Computed values

crystal; symmetry; method; result
TlLaSnTe3; Imm2; HSE06; calculated smallest direct gap 1.16 eV
Cd2AlSbSe2; Imm2; HSE06; "calculated smallest direct gap 1.42 eV; ρ 5.09 g cm⁻³; E_hull (compound itself excluded from the hull) -1 meV atom⁻¹"
scheelite-type lutetium arsenate; -; PBE0; "calculated smallest direct gap 6.68 eV; ρ 7.72 g cm⁻³"
NaAcPo2; P-3m1; HSE06; "calculated smallest direct gap 2.26 eV; ρ 6.91 g cm⁻³; E_hull (compound itself excluded from the hull) 32 meV atom⁻¹"
KLa2CuS4; Cmcm; HSE06; calculated smallest direct gap 2.08 eV
BeZnSn2As4; I-4; HSE06; calculated smallest direct gap 1.15 eV
BaAlSiH; P3m1; HSE06; "calculated smallest direct gap 1.67 eV; ρ 3.83 g cm⁻³"
Li4Bi2O5; Cmcm; r²SCAN; calculated smallest direct gap 2.30 eV
Tl2HfS3; P2_1/m; HSE06; calculated smallest direct gap 1.69 eV
Rb2UO4 (rubidium uranate); I4/mmm; HSE06; "calculated smallest direct gap 3.96 eV; calculated fundamental gap including spin–orbit effects 3.11 eV"
MnCl3; R-3c; HSE06; calculated smallest direct gap 0.37 eV
K2Mg(SeO3)2; R-3m; HSE06; calculated smallest direct gap 6.10 eV